Simulation summary

Task: estimate the HSE06 (partly with r2SCAN force constants) + T-matrix and Boltzmann transport result for the B_Se defect in sphalerite zinc(II) selenide (1 × 10^20 defects per cm^3, each with charge -1 and 2 unpaired electrons, no phonon scattering by free carriers) (remark: the same calculation in r2SCAN missed its lab check on dopants that give free carriers; the defect's scattering is probably a little low; leaves out scattering by the defect's spin or reorientation; from a small supercell, whose images affect the defect strongly).
Answer: lattice thermal conductivity κL at 200 K 19.6 W m-1 K-1, lattice thermal conductivity κL at 400 K 10.2 W m-1 K-1 and lattice thermal conductivity κL at 600 K 6.63 W m-1 K-1

Task: estimate the PBEsol (partly with r2SCAN force constants) + T-matrix and Boltzmann transport result for interstitial Fe in cubic BAs [F-43m] (charge +1, 3 unpaired electrons, no free-carrier scattering, 1e20 defects/cm³) (remark: the same calculation in r2SCAN missed its lab check on dopants that give free carriers; leaves out scattering by the defect's spin or reorientation; rough, as its electronic state depends on the k-points; sensitive to a small gap between the defect's levels).
Answer: lattice thermal conductivity κL at 200 K 192 W m-1 K-1, lattice thermal conductivity κL at 400 K 107 W m-1 K-1 and lattice thermal conductivity κL at 600 K 82.6 W m-1 K-1

Task: estimate the r2SCAN + T-matrix and Boltzmann transport result for the W_Ga defect in beta-gallium(III) oxide (Ga(oct) site, q = +2, 1 unpaired electron, phonon scattering by free carriers omitted, 1×10^20 cm^-3 defects, orientation-averaged) (remark: this method missed its lab check on dopants that give free carriers; the defect's scattering is probably a little low; leaves out scattering by the defect's spin or reorientation).
Answer: lattice thermal conductivity κL at 200 K 21.4 W m-1 K-1, lattice thermal conductivity κL at 400 K 11.0 W m-1 K-1 and lattice thermal conductivity κL at 600 K 7.53 W m-1 K-1

Task: estimate the PBEsol (partly with r2SCAN force constants) + T-matrix and Boltzmann transport result for the Pt_Al defect in alpha-aluminum oxide (orientationally averaged, 1×10²⁰ cm⁻³ defects in the -3 charge state, Pt displaced from the lattice site on relaxation, without phonon–carrier scattering) (remark: the same calculation in r2SCAN missed its lab check on dopants that give free carriers; the defect's scattering is probably a little low; may not be converged in the phonon mesh).
Answer: lattice thermal conductivity κL at 200 K 25.0 W m-1 K-1, lattice thermal conductivity κL at 400 K 15.3 W m-1 K-1 and lattice thermal conductivity κL at 600 K 11.4 W m-1 K-1

Q: What does PBEsol (partly with r2SCAN force constants) + T-matrix and Boltzmann transport give for the Fe_i defect in monoclinic hafnia [P2_1/c, no. 14] (orientation-averaged, defect charge +2, spin moment 2 μB, concentration 1·10²⁰ cm⁻³, neglecting scattering by free electrons and holes) (remark: the same calculation in r2SCAN missed its lab check on dopants that give free carriers; the defect's scattering is probably a little low; leaves out scattering by the defect's spin or reorientation; the host's anharmonic force constants fit less well than usual; sensitive to a small gap between the defect's levels)?
A: The lattice thermal conductivity κL at 200 K is 16.2 W m-1 K-1, the lattice thermal conductivity κL at 400 K is 8.31 W m-1 K-1 and the lattice thermal conductivity κL at 600 K is 5.80 W m-1 K-1.

Task: estimate the r2SCAN + T-matrix and Boltzmann transport result for the Cr_Ge defect in alpha-germanium (neutral charge state, spin moment 2 μB, defect density 1×10²⁰ cm⁻³) (remark: this method missed its lab check; leaves out scattering by the defect's spin or reorientation).
Answer: lattice thermal conductivity κL at 200 K 53.3 W m-1 K-1, lattice thermal conductivity κL at 400 K 29.9 W m-1 K-1 and lattice thermal conductivity κL at 600 K 20.9 W m-1 K-1